Calculated properties

* Sc2RuAu in Fm-3m: DFT (PBEsol) V/N 17.2 Å³/atom
* CCoGaMo in P-3m1: AM05 (remark: doubtful: it includes the strain energy of another functional's geometry) enthalpy of formation -0.13 eV/atom
* AlGa3Ge4O14 in P1: DFT (PBEsol) V/N 12.0 Å³/atom
* AgInAl5 in P4/mmm, on the lattice of AgInGa5: r2SCAN meta-GGA density of states within about 0.2 eV of the Fermi energy 0.349 states/eV per atom
* As2La2Pd in P63/mmc, under 1 GPa: AM05 reflectivity at 589 nm 40.09 %, refractive index at 589 nm 3.550, k at 589 nm 1.732, refractive index at 193 nm 1.606, k at 193 nm 2.241
* ZrSn2PtS8 in P3m1, +3% uniaxial strain along [1-100]: r²SCAN+rVV10 average transverse strain -0.857 %
* Li7Ni2 in P-31m: DFT-LDA lowest q = 0 optical phonon frequency ν_opt (minus sign if imaginary) 65.27 cm⁻¹
* CaCuO2 in Cmmm, +1% [001] uniaxial strain: HSE06 hybrid DFT V/N 11.9 Å³/atom
* YSc3Pd8Cu4 in Immm, -0.75% uniaxial strain along [001]: r2SCAN meta-GGA density of states within about 0.4 eV of the Fermi energy 0.307 states/eV per atom, strain energy per atom 0.450 meV per atom, stress along the uniaxial loading direction (positive for tension) -1.059 GPa
* AgCu3Mo2Nb2 in P4mm: DFT-LDA density of states within about 0.2 eV of the Fermi energy 0.802 states/eV per atom
* GePbPt5 in P4/mmm: DFT (PBEsol) V/N 16.6 Å³/atom
* N9P in R-3: DSH calculated Eg (direct) 6.370 eV